At the MACE-MPA-0 (machine-learned potential) level, NiCuSr2O3Se in P4/nmm, tetragonal shows a polycrystalline shear modulus in the Voigt-Reuss-Hill approximation of 31.51 GPa, an aggregate Young's modulus Y (VRH) of 81.04 GPa, a C11 of 116.1 GPa, a C12 of 62.57 GPa, a C13 of 28.69 GPa and a C33 of 104.2 GPa.

At the PET-OMat-S (machine-learned potential) level, Ni2CoMoSi5 in Imm2, orthorhombic shows a polycrystalline shear modulus in the Voigt-Reuss-Hill approximation of 49.28 GPa, an aggregate Young's modulus Y (VRH) of 133.9 GPa, a Poisson's ratio (Voigt–Reuss–Hill average) of 0.359, an isotropic aggregate VP of 6.332 km s⁻¹, a vt (polycrystal) of 2.970 km s⁻¹ and a ΘD (elastic) of 416.7 K.

According to PET-MAD-S 1.6 (machine-learned potential), SnZnF6 in R-3, rhombohedral has a polycrystalline shear modulus in the Voigt-Reuss-Hill approximation of 27.99 GPa, an aggregate Young's modulus Y (VRH) of 62.91 GPa, a C11 of 55.69 GPa, a C12 of -8.14 GPa, a C13 of 26.34 GPa and a C33 of 88.51 GPa.

At the PET-OMat-S (machine-learned potential) level, Ni3Co in I4/mmm, tetragonal shows a polycrystalline shear modulus in the Voigt-Reuss-Hill approximation of 95.81 GPa, an aggregate Young's modulus Y (VRH) of 246.4 GPa, a C11 of 269.5 GPa, a C12 of 153.3 GPa, a C13 of 152.8 GPa and a C33 of 269.1 GPa.

According to SevenNet-0 (machine-learned potential), ScNb2Mg2 in I4/mmm, tetragonal (at the lattice parameters of Mg2Hf2Sc) has a polycrystalline shear modulus in the Voigt-Reuss-Hill approximation of 12.21 GPa, an aggregate Young's modulus Y (VRH) of 33.77 GPa, a C11 of 56.97 GPa, a C12 of 35.07 GPa, a C13 of 49.78 GPa and a C33 of 75.32 GPa.

According to MACE-MPA-0 (machine-learned potential), Cu4Rh5 in I4/mmm, tetragonal has a polycrystalline shear modulus in the Voigt-Reuss-Hill approximation of 67.42 GPa, an aggregate Young's modulus Y (VRH) of 180.0 GPa, a C11 of 282.8 GPa, a C12 of 110.8 GPa, a C13 of 154.0 GPa and a C33 of 233.7 GPa.

At the PET-OMAD-S (machine-learned potential) level, SrY2S4 in P2/m shows a polycrystalline shear modulus in the Voigt-Reuss-Hill approximation of 30.79 GPa, an aggregate Young's modulus Y (VRH) of 76.55 GPa, a Poisson's ratio (Voigt–Reuss–Hill average) of 0.243, an isotropic aggregate VP of 5.041 km s⁻¹, a vt (polycrystal) of 2.937 km s⁻¹ and a ΘD (elastic) of 326.7 K.

At the MACE-MPA-0 (machine-learned potential) level, Ir5Ag4 in I4/mmm, tetragonal shows a polycrystalline shear modulus in the Voigt-Reuss-Hill approximation of 78.12 GPa, an aggregate Young's modulus Y (VRH) of 203.7 GPa, a C11 of 389.6 GPa, a C12 of 99.49 GPa, a C13 of 112.3 GPa and a C33 of 199.7 GPa.

According to GGA-PBEsol, 3R delafossite CuYO2 has a polycrystalline shear modulus in the Voigt-Reuss-Hill approximation of 35.56 GPa, an aggregate Young's modulus Y (VRH) of 97.63 GPa, a C11 of 189.6 GPa, a C12 of 68.97 GPa and a C13 of 95.39 GPa.

According to MACE-MPA-0 (machine-learned potential), ordered MnCo2Si0.5Ge0.5 in P4/mmm, tetragonal has a polycrystalline shear modulus in the Voigt-Reuss-Hill approximation of 94.87 GPa, an aggregate Young's modulus Y (VRH) of 244.8 GPa, a C11 of 354.3 GPa, a C12 of 63.27 GPa, a C13 of 163.6 GPa and a C33 of 259.3 GPa.

According to SevenNet-0 (machine-learned potential), NbTiO4 in C2/m, monoclinic has a polycrystalline shear modulus in the Voigt-Reuss-Hill approximation of 35.25 GPa, an aggregate Young's modulus Y (VRH) of 98.29 GPa, a Poisson's ratio (Voigt–Reuss–Hill average) of 0.394, an isotropic aggregate VP of 6.874 km s⁻¹, a vt (polycrystal) of 2.872 km s⁻¹ and a ΘD (elastic) of 408.6 K.

According to PET-OMat-S (machine-learned potential), In3Nb4 in I4/mmm, tetragonal has a polycrystalline shear modulus in the Voigt-Reuss-Hill approximation of 42.70 GPa, an aggregate Young's modulus Y (VRH) of 113.4 GPa, a C11 of 158.8 GPa, a C12 of 116.5 GPa, a C13 of 73.95 GPa and a C33 of 152.4 GPa.

According to PET-MAD-S 1.6 (machine-learned potential), HgNaS in C2/m, monoclinic has a polycrystalline shear modulus in the Voigt-Reuss-Hill approximation of 6.67 GPa, an aggregate Young's modulus Y (VRH) of 17.52 GPa, a Poisson's ratio (Voigt–Reuss–Hill average) of 0.313, an isotropic aggregate VP of 2.150 km s⁻¹, a vt (polycrystal) of 1.122 km s⁻¹ and a ΘD (elastic) of 125.1 K.

According to SevenNet-0 (machine-learned potential), SnCr2CdO6 in R3, rhombohedral has a polycrystalline shear modulus in the Voigt-Reuss-Hill approximation of 59.28 GPa, an aggregate Young's modulus Y (VRH) of 157.7 GPa, a C11 of 262.3 GPa, a C12 of 144.5 GPa, a C13 of 105.6 GPa and a C33 of 190.1 GPa.

At the PET-OMat-S (machine-learned potential) level, PdRhSrO6 in P312, trigonal shows a polycrystalline shear modulus in the Voigt-Reuss-Hill approximation of 34.92 GPa, an aggregate Young's modulus Y (VRH) of 92.82 GPa, a C11 of 172.8 GPa, a C12 of 94.06 GPa, a C13 of 58.91 GPa and a C33 of 98.37 GPa.

According to EAM (force field), TaW5Mo4 in P4/mmm has a polycrystalline shear modulus in the Voigt-Reuss-Hill approximation of 130.7 GPa, an aggregate Young's modulus Y (VRH) of 339.9 GPa, a C11 of 458.4 GPa, a C12 of 196.8 GPa, a C13 of 196.7 GPa and a C33 of 458.1 GPa.

According to SevenNet-l3i5 (machine-learned potential), ordered SrSi0.25Ge0.75 in Cm, monoclinic has a polycrystalline shear modulus in the Voigt-Reuss-Hill approximation of 21.49 GPa, an aggregate Young's modulus Y (VRH) of 53.62 GPa, a Poisson's ratio (Voigt–Reuss–Hill average) of 0.248, an isotropic aggregate VP of 3.879 km s⁻¹, a vt (polycrystal) of 2.247 km s⁻¹ and a ΘD (elastic) of 241.4 K.

According to MACE-MPA-0 (machine-learned potential), SnGeO3 in Cmcm, orthorhombic has a polycrystalline shear modulus in the Voigt-Reuss-Hill approximation of 21.86 GPa, an aggregate Young's modulus Y (VRH) of 55.68 GPa, a Poisson's ratio (Voigt–Reuss–Hill average) of 0.273, an isotropic aggregate VP of 3.578 km s⁻¹, a vt (polycrystal) of 1.998 km s⁻¹ and a ΘD (elastic) of 271.5 K.

At the GFN1-xTB (tight binding) level, RhCu11 in C2/m shows a polycrystalline shear modulus in the Voigt-Reuss-Hill approximation of 21.86 GPa, an aggregate Young's modulus Y (VRH) of 60.09 GPa, a Poisson's ratio (Voigt–Reuss–Hill average) of 0.375, an isotropic aggregate VP of 3.687 km s⁻¹, a vt (polycrystal) of 1.651 km s⁻¹ and a ΘD (elastic) of 231.0 K.

At the PET-MAD-S 1.6 (machine-learned potential) level, AlZnY in Imm2, orthorhombic shows a polycrystalline shear modulus in the Voigt-Reuss-Hill approximation of 52.74 GPa, an aggregate Young's modulus Y (VRH) of 125.8 GPa, a Poisson's ratio (Voigt–Reuss–Hill average) of 0.193, an isotropic aggregate VP of 5.309 km s⁻¹, a vt (polycrystal) of 3.276 km s⁻¹ and a ΘD (elastic) of 393.6 K.

According to PET-MAD-S 1.6 (machine-learned potential), Au2Mg2SrSi2 in R-3m, rhombohedral has a polycrystalline shear modulus in the Voigt-Reuss-Hill approximation of 40.10 GPa, an aggregate Young's modulus Y (VRH) of 101.0 GPa, a C11 of 155.8 GPa, a C12 of 54.09 GPa, a C13 of 34.63 GPa and a C33 of 94.60 GPa.

At the SevenNet-l3i5 (machine-learned potential) level, Zn3FePt4 in I4/mmm, tetragonal shows a polycrystalline shear modulus in the Voigt-Reuss-Hill approximation of 43.41 GPa, an aggregate Young's modulus Y (VRH) of 120.8 GPa, a C11 of 234.8 GPa, a C12 of 159.6 GPa, a C13 of 161.1 GPa and a C33 of 228.4 GPa.

According to MACE-MPA-0 (machine-learned potential), AgIr2Mg6 in P-3m1, trigonal has a polycrystalline shear modulus in the Voigt-Reuss-Hill approximation of 29.87 GPa, an aggregate Young's modulus Y (VRH) of 80.06 GPa, a C11 of 153.5 GPa, a C12 of 71.44 GPa, a C13 of 41.59 GPa and a C33 of 141.2 GPa.

According to MACE-MPA-0 (machine-learned potential), Na2YBiTe4 in P2/m has a polycrystalline shear modulus in the Voigt-Reuss-Hill approximation of 16.16 GPa, an aggregate Young's modulus Y (VRH) of 40.02 GPa, a Poisson's ratio (Voigt–Reuss–Hill average) of 0.238, an isotropic aggregate VP of 2.957 km s⁻¹, a vt (polycrystal) of 1.734 km s⁻¹ and a ΘD (elastic) of 178.5 K.